Computed values

When Na single atom on a free-standing 1H-WSe2 monolayer with a single O-for-Se substitution in the top Se layer (where it lands from above) is calculated with r²SCAN+rVV10 (remark: the spin state depends on the k-mesh), the site-projected moment of Na (Hirshfeld scheme) is 0.00 μ_B and the net spin magnetization is 1 μ_B.